According to PBE+D3(BJ), Ga8Te2Se5S (Pm) has a formation energy per atom of -0.49 eV atom⁻¹.